DFT results

We ran PBE+D3(BJ) on OZn (F-43m, #216) and found that its lattice constant a is 4.584 Å, its density is 5.612 g/cm³, its mean distance to the nearest neighbour is 1.985 Å and its shortest distance from Zn to another atom is 1.985 Å. In experiments on OZn (F-43m), a = 4.47 Å (zinc-blende). In experiments on OZn (P63mc), the density is 5.67 g/cm³ (298 K).
We ran DFT-LDA on SrTaNb2O6 (Amm2) (-1% biaxial strain in the (100) plane) and found that its lattice constant a is 2.917 Å, its lattice constant b is 11.50 Å, its lattice constant c is 7.216 Å, its density is 7.551 g/cm³, its mean distance to the nearest neighbour is 2.018 Å and its shortest distance from O to its first shell of neighbours is 1.907 Å.